Computed values

the manganese impurity at a Σ13 (320)/[001] symmetric tilt grain boundary in face-centered cubic copper (substituting for Cu, 1.45 solute atoms per nm²) was studied in r²SCAN, where its shortest manganese-copper distance equals 2.69 Å, its Bader charge q_B of the Mn impurity equals 0.78 e, its dilation normal to the GB plane relative to the clean GB equals 0.05 Å and its manganese solute magnetic moment equals 4.15 μ_B.